zinc-blende GaAs [No. 216], Ga$_{As}$-As$_{Ga}$ complex, charge +1, spin 1/2, about Cs symmetry, nucleus: As with 4 Ga at 2.45 to 2.46 Å, 8.0 Å from the atom with the most spin, mean of 2 alike / PBEsol on HSE06 geometries (remark: probably depends on the cell's size; sensitive to the k-mesh; the isotropic part lacks core polarization; in a test radical the isotropic part was over 25% off the all-electron value) / Fermi contact hyperfine constant of ⁷⁵As: 6.67 MHz / b(⁷⁵As) (anisotropic hf term, A∥ = a + 2b): 9.75 MHz